First-principles data

Within r²SCAN+rVV10, Sc₂GeHfO₇ [Cm] is found to have a calculated band gap of 5.01 eV.